Computed values

compound; symmetry; case; theory; remark; result
Al(CH3)2Cl···NH2 pre-reaction complex for gas-phase abstraction leading to Al(CH2)(CH3)Cl + NH3; -; S = 1/2; ωB97X-D3(BJ); -; "molar entropy at 298 K and 1 bar referenced to the isolated reactants -128.6 J/(mol K); r_Al–N (extra reactant–reactant bond) 1.78 Å; Mayer bond order of the additional Al–N bond between the two reactants 1.19; net charge of the first reactant fragment from Hirshfeld population analysis 0.18 e; net unpaired spin population on the atoms from the first reactant 0.92"
a-InGaO (In:Ga = 1:5); -; "O atom (bonded to 1 In and 2 Ga; 3.20 Å from the defect) at an O vacancy (charge +2; the missing O was bonded to 1 In and 2 Ga; nearest metals Ga at 1.7 Å, Ga at 2.3 Å, In at 2.5 Å, Ga at 3.0 Å and Ga at 3.2 Å)"; r2SCAN meta-GGA; "not checked against measurements; a learned potential made the glass; without the cell's charged background, about 0.2 eV higher per unit of positive charge; with the core hole its sign may differ"; "initial-state ΔBE(O 1s) vs. the O mean in the defect-free film -0.73 eV; ΔE_B(O 1s, initial state) with respect to the same site in the defect-free cell -0.38 eV"
β-ZrF4(100) with one extra ZrF4 unit; -; reaction Zr* + 4 F* + 2 CF3COOH(g) → ZrF2(CF3COO)2(g) + 2 HF(g) at the added Zr atom (originally bonded to 6 F), 1.54 nm² surface cell; r2SCAN+rVV10; this method missed its lab check on which materials etch; total reaction energy per atom removed 2.47 eV
OH/H-terminated Ge(100)-(2×1) (one of each per dimer, all OH on the same side of the dimer row); -; "Br atom (no bond to the surface; accepting 2 H bonds from O) of reacted HBr (split into Br (with no bond to the surface) and H (on O)), adsorbed at an areal density of 0.78/nm²"; r2SCAN ΔSCF on r2SCAN+rVV10 geometries; "not checked against measurements; other products may be lower"; "Br 3d5/2 BE shift (reference: Br attached to H in HBr vapor) -4.95 eV; ΔBE_initial(Br 3d5/2) vs. Br bonded to H in HBr(g) -1.99 eV; final-state relaxation contribution to the Br 3d5/2 chemical shift from bromine bonded to hydrogen in the free HBr molecule -2.96 eV"
tetragonal polymorph of Hf0.5Zr0.5O2 (P42/nmc) with 3.12% of its cation sites taken by Al and 3.12% by P; -; fully relaxed, single Hf15Zr15AlPO64 SQS; DFT-LDA; "the same calculation in r2SCAN+rVV10 missed its lab check; the tetragonal cell is distorted, and is tetragonal only on average"; ΔE relative to the polar Pca2_1 phase -38.8 meV per formula unit
silicon vacancy (V_Si) in the vicinity of the Si(001)-Al2O3 interface; -; 3.0 Å into the Si from interface 2, the lower (001) face of Si against Al2O3, at a site bonded to 4 Si; HSE06 hybrid DFT; one site in one model; "spin-only total magnetic moment of the supercell, charge state -3 1 μ_B; closest Si–Si distance across the vacancy at charge -3 3.15 Å; Hirshfeld spin population of the most spin-polarized atom, Si, charge state -3 0.44 μ_B"
a shorted capacitor of wurtzite AlN (0001) between Pt(111) electrodes; -; 8 cation planes thick, fcc Pt strained to fit the film, abrupt single-domain model, with 1/3 N removed and 1/3 O added for each outermost cation at its top interface, polarized away from the top interface; PBEsol on r2SCAN+rVV10 geometries; "not checked against measurements; an electrode reconstructed; an electrode reconstructed in the reference capacitor"; Φ_n(top interface) − Φ_n(stoichiometric top interface) -0.10 eV
rhombohedral LaAlO3; R-3c; Pt on La's site; HSE06 hybrid DFT; -; "zero-phonon line (ZPL) for electron capture at q = 0 2.97 eV; E_rel (e⁻ capture at q = 0) 1.29 eV; average phonon energy for electron capture in charge state 0 72 meV; Huang–Rhys factor (lower bound) for electron capture in the 0 charge state 18.0; classical nonradiative multiphonon (NMP) barrier for electron capture in charge state 0 0.55 eV; E_em (radiative e⁻ capture, initial charge 0) 1.68 eV"
bare hexagonal La2O3(0001); -; "band of the rock of CH3 bonded to N (mixed with the skeletal bend at N bonded to two C and two La; the 4th highest in wavenumber of 4 such; one mode per cell) at the reacting site after the step SiMe3(NMe2) → SiMe3* + NMe2*, cell area 1.2 nm²"; r2SCAN+rVV10; "such values missed their lab check in r2SCAN+rVV10; the product may have lower forms"; "harmonic frequency 502 cm^-1; harmonic freq. (deuterated, H → D) 420 cm^-1"
monoclinic ZrO2; P21/c; N on O's site next to N on O's site, charge +1, spin 1/2, on the O site with 3 Zr at a mean 2.09 Å and the O site with 3 Zr at a mean 2.09 Å, about C1 symmetry, nucleus: Zr with 6 O at 2.06 to 2.29 Å and 1 N at 2.21 Å, 2.21 Å from the atom with the most spin; r2SCAN on HSE06 geometries; "the isotropic part lacks core polarization; in a test radical the isotropic part was over 25% off the all-electron value"; ⁹¹Zr anisotropic hyperfine coupling constant b (A∥ = a + 2b) -0.96 MHz
amorphous In-Ga-Zn oxide (In:Ga:Zn = 2:1:3); -; "In atom (bonded to 6 O; 3.65 Å from the defect) at an O vacancy holding one H (charge +1; as H on metal; the missing O was bonded to 4 In; nearest metals In at 2.1 Å, In at 2.2 Å, In at 2.4 Å, In at 2.7 Å and Zn at 3.0 Å)"; LAK on r2SCAN geometries; "such values missed their lab check, which had only other elements; a learned potential made the glass"; C_Q(¹¹⁵In) 231 MHz
O-deficient monoclinic ZrO2 (P21/c) with 3.12% of O sites vacant and uncompensated; -; sharing the in-plane lattice of the polar phase's (001) film at -2% biaxial strain, in the orientation where its own energy is lowest, Zr32O62 computational cell; HSE06 on r2SCAN+rVV10 geometries; not checked against measurements; "highest occupied level relative to that of the polar Pca2_1 film, aligned at the anions 0.63 eV; conduction-band-minimum shift from the polar Pca21 film's value, anion-aligned -0.15 eV"